Computed values

GGA-PBEsol gives diffusion of the O vacancy along the (111) twin boundary in monoclinic HfO2 (charge +2) (remark: the same calculation in r2SCAN missed its lab check; no finite-size charge correction; the two grains differ in potential) an activation energy for migration along [1-10] of 1.88 eV, an E_a for in-plane migration perpendicular to [1-10] of 1.88 eV and a migration barrier along the easiest direction, referenced to bulk of 1.11 eV.

r2SCAN meta-GGA predicts that S migration by the vacancy mechanism in wurtzite BeO in P63mc (path: the lowest for long-range travel within one plane, on O's site, paired with a vacancy of O, charge +2) (remark: a rival form or path lies close; not checked against measurements) has a volume of migration, defined as +∂E_m/∂p of 1.1 Å3, a dE_m/dε for in-plane biaxial strain, (001) plane (ε > 0 in tension) of 41 meV/%, a smallest signed change in migration barrier per unit tensile strain over all orientations, uniaxial stress along [100] of -41 meV/% and a (∂E_m/∂ε)_max over orientations, uniaxial stress along [100], tension positive of 110 meV/%.

r2SCAN with a full core hole predicts that an O atom (neighbours Ga at 1.92 Å (which has 4 O), In at 2.27 Å (6 O), Zn at 2.28 Å (5 O), In at 2.33 Å (6 O), In at 2.51 Å (6 O)) in amorphous In-Ga-Zn oxide (In:Ga:Zn = 3:2:1) (defect-free, quenched sample 5, 1 eV broadening, energy scale calibrated to ZnO's measured peak) (remark: such values missed their lab check; a learned potential made the glass) has an onset energy of the oxygen K-edge NEXAFS spectrum at the 0.25 Mb level of 531.78 eV, an intensity-weighted mean energy of the O K-edge absorption (528–548 eV) of 538.20 eV, an O K-edge XAS peak position (1st of 4 peaks) of 533.2 eV, an O K-edge absorption peak energy (2nd of 4 peaks) of 535.5 eV, an O K-edge XANES peak position (peak 3 of 4) of 537.7 eV and a X-ray absorption peak energy E_p (O K edge, 4th of 4 peaks) of 541.9 eV.

ωB97X-D3(BJ) predicts that the prereaction complex for the ligand exchange MoO2(C2H5)Cl(g) + Zn(C2H5)2(g) → MoO2(C2H5)2(g) + Zn(C2H5)Cl(g) (multiplicity = 1) has an entropy with respect to the infinitely separated reactants (298 K, 1 bar) of -186.6 J/(mol K) and a net Hirshfeld charge on the first reactant moiety of 0.09 e.

r2SCAN meta-GGA predicts that the hydrogen interstitial in NiSi2 in #225 (energetically preferred site, H with 8 Si and 6 Ni neighbors) has a smallest ħω of the three localized H modes in a rigid host lattice of 93 meV, an intermediate ħω of the three localized H modes in a rigid host lattice of 93 meV and a highest H vibrational frequency ħω in the rigid-lattice approximation of 93 meV.

ωB97M-V/SMD//B3LYP-D4 predicts that the aqueous reaction NH2OH + GeH(OH)2(SiH3) → GeH(OH)2(ONH2) + SiH4 (undissociated molecules at 1 mol/L in pure water, no explicit solvent) (remark: checked against only a few measurements) has a reaction Gibbs energy Δ_rG at 25 °C of -30.0 kJ/mol and an E_el(products) − E_el(reactants) of -24.3 kJ/mol.

optB88-vdW//rev-vdW-DF2 predicts that adsorbed OCCH2CO on Ir(100) (remark: the same calculation in rev-vdW-DF2 missed its lab check) has a formation energy taking H2O(g), CH4(g) and H2(g) as reference states of 3.01 eV.

r2SCAN ΔSCF predicts that the lithium–aluminum complex (Li(Ga)–Al(Ga)) in GaN (charge -2, atom: Li with 4 N at 2.03 to 2.05 Å, part of the defect) (remark: such values missed their lab check, which had only other elements) has a Li 1s core-level binding energy shift relative to substitutional Li on the Ga site in charge state -2 of 0.09 eV, an initial-state component of the Li 1s XPS chemical shift, referenced to lithium substituting for gallium in the -2 charge state of 0.07 eV and a Li 1s XPS shift due to final-state effects (referenced to lithium substituting for gallium in the -2 charge state) of 0.02 eV.

r2SCAN ΔSCF on r2SCAN+rVV10 geometries gives a surface O atom (bonded to H and 2 Mo; donating an H bond to O; 0.5 Å above the adsorbate-free surface's top heavy atom) beside reacted 2,2,6,6-tetramethyl-3,5-heptanedione (enol) (split into C11H19O2 (on Mo) and H (on O)) on Mo(110), with half a layer of O in threefold hollows (2×1) (coverage 0.55 per nm²) (remark: its lab check passed, but had no case like this; other products may be lower) an O 1s binding energy (referenced to the Fermi level, calibrated to one measured line) of 531.29 eV.

RPBE//r2SCAN+rVV10 predicts that the reaction Cu* + CO(g) → Cu(CO)* at a top Cu atom (originally bonded to 3 Br) on (110) surface of CuBr (1.78 nm^2 surface supercell) (remark: not checked against measurements; the whole slab distorted, so it may not be the real surface) has a ligand uptake energy (negative = exothermic) of -0.66 eV.

r2SCAN+rVV10//rev-vdW-DF2 predicts that SiHI2 adsorbed on Si-terminated IrSi(011) (axes b < a < c) precovered with 8.3 I per nm² (1.57 nm² cell) (remark: the same calculation in rev-vdW-DF2 missed its lab check on clean surfaces; the layer rearranges into a higher form than its reference, and a lower one may exist; an adsorbed state may be short-lived) has a formation energy taking HI(g), SiH4(g) and H2(g) as reference states of -0.54 eV and an E_ads − E_ads(clean surface), positive if weaker of 3.24 eV.

r2SCAN+rVV10 predicts that the band of the symmetric Ru-N stretch of NH2 bonded to two Ru (one mode per cell) at the reacting site after the step NH3 → NH2* + H* (NH3 dissociates at a bond to H) on bare Ru(0001) surface (supercell cross-section 1.0 nm²) (remark: not checked against measurements; the product may have lower forms) has an infrared intensity per cell for polarization perpendicular to the surface of 0.6 km/mol.